Calculated properties

Task: estimate the r2SCAN+D3(BJ) result for C₁₈H₄Cl₄As₄S₄ (P1̄) (-3% uniaxial strain parallel to [001]).
Answer: energy relative to the unstrained structure 1.216 meV/atom and uniaxial stress (tension positive) -0.782 GPa

Q: What does PET-OMAD-S (machine-learned potential) give for Ag₂Bi₂ZrO₄Se₂ (I4/mmm) ((001) biaxial strain, ε∥ = +1.5%, ε⊥ = 0)?
A: The energy relative to the unstrained structure is 6.803 meV/atom and the average in-plane stress (tensile positive) is 4.328 GPa.

Q: What does SevenNet-l3i5 (machine-learned potential) give for X2-YSO ((001) biaxial strain, ε∥ = +2%, ε⊥ = 0)?
A: The energy relative to the unstrained structure is 9.235 meV/atom and the average in-plane stress (tensile positive) is 5.181 GPa.

Task: estimate the PET-OMAD-S (machine-learned potential) result for InAl₇N₂P₆ (Pmm2) (+2.4% uniaxial strain parallel to [010]).
Answer: energy relative to the unstrained structure 4.279 meV/atom and uniaxial stress (tension positive) 3.042 GPa